- monoclinic Br₆Cs₃La [P2₁/c, #14]: HSE06 calculated band gap 5.79 eV
- orthorhombic KNbS₃ [Cmcm, #63]: HSEsol calculated band gap 0.95 eV
- LiHf2N [P63/mmc]: r²SCAN calculated band gap 0.00 eV
- rhombohedral Ba₃Cr₂S₆ [R-3m, #166]: r²SCAN calculated band gap 1.80 eV
- monoclinic F₄MnTl [C2/c, #15]: r²SCAN+U calculated band gap 1.98 eV
- cubic Co₂S₄Zn [Fd-3m, #227]: r²SCAN calculated band gap 0.99 eV
- CsInF3 [Fm-3m]: HSE06 calculated band gap 4.01 eV
- hexagonal CoNaO₄Ti [P-6, #174]: r²SCAN calculated band gap 1.26 eV